{"compound": "amorphous Ga2O3 (a-Ga2O3)", "system": "O atom (bonded to 3 Ga; 3.39 Å from the defect) at interstitial H (charge -1; as H on metal; nearest metals Ga at 1.6 Å, Ga at 1.8 Å, Ga at 2.8 Å, Ga at 2.9 Å and Ga at 3.0 Å)", "method": "HSE06 on r2SCAN geometries", "remark": "such values missed their lab check; a learned potential made the glass; usually not the lowest form at this charge", "quadrupole coupling C_Q of ¹⁷O [MHz]": 5.25}
{"compound": "W at the Σ9 (114)[1-10] symmetric tilt grain boundary in fcc Ir", "system": "substituting for Ir, 0.8 solute atoms per nm²", "method": "LAK + Landauer transport", "remark": "the same calculation in r2SCAN missed its lab check on pure metals' clean boundaries; a lower structure may exist; may not be converged", "specific resistance added to the clean boundary's [fΩ m²]": 0.049, "specific resistance [fΩ m²]": 0.619, "mean electron reflection probability [%]": 55.5, "Landauer conductance per area [×10¹⁵ S/m²]": 0.8960}